Computed values

r²SCAN run on cubic Ru₃Sn₇ (Im3̄m, no. 229) finished: rms displacement along one axis at 298 K (Ru) = 0.068 Å, rms displacement along one axis at 298 K (Sn) = 0.084 Å
r²SCAN run on rhombohedral LiSr₃Be₃(BO₃)₃F₄ (R3m, no. 160), temperature: 600 K finished: lattice thermal conductivity (a) = 1.4 W/(m K), lattice thermal conductivity (b) = 1.4 W/(m K), lattice thermal conductivity (c) = 1.1 W/(m K)